At the DFT (r2SCAN) level, Hf3In6Sn3B4 (No. 164) shows an enthalpy of formation of -0.40 eV/atom.
According to DFT-PBE, LaPt (No. 225) has an enthalpy of formation of -1.13 eV/atom. In experiments on LaPt (Cmcm), the formation enthalpy is -199 kJ/mol (298 K, high temperature calorimetry).
According to r2SCAN+rVV10, Bi5VO8(AsO4)2 (No. 3) has an enthalpy of formation of -1.55 eV/atom.
According to r2SCAN+rVV10, ThIF3 (No. 62) has an enthalpy of formation of -3.63 eV/atom.
According to DFT (r2SCAN), strontium hexafluorosilicate (No. 132) has an enthalpy of formation of -3.78 eV/atom.
At the DFT (r2SCAN) level, NbIrPt (No. 44) shows an enthalpy of formation of -0.58 eV/atom.
At the DFT-PBEsol level, Ba3Al2Si2 (No. 71) shows an enthalpy of formation of -0.39 eV/atom.
At the DFT (r2SCAN) level, NdSBr (P21/c) shows an enthalpy of formation of -2.33 eV/atom.
At the r2SCAN+rVV10 level, Pd3BiH (No. 221) shows an enthalpy of formation of -0.17 eV/atom.
According to DFT-PBEsol, PdAgGe (P-62m) has an enthalpy of formation of -0.23 eV/atom.
According to r2SCAN+rVV10, Pb3Mg4TiO12 (No. 1) has an enthalpy of formation of -2.19 eV/atom.
At the DFT (r2SCAN) level, Zr4Cu7Al4 (P-43m) shows an enthalpy of formation of -0.38 eV/atom.
According to r2SCAN+rVV10, Hf2GaSb3 (P-4m2) has an enthalpy of formation of -0.54 eV/atom.
According to DFT (r2SCAN), Mg6Rh4Pt2Al (No. 139) has an enthalpy of formation of -0.73 eV/atom.
According to r2SCAN+rVV10, CaBe2As2 (No. 164) has an enthalpy of formation of -0.77 eV/atom.
At the DFT (LDA) level, SmPd2Au3 (No. 160) shows an enthalpy of formation of -0.56 eV/atom.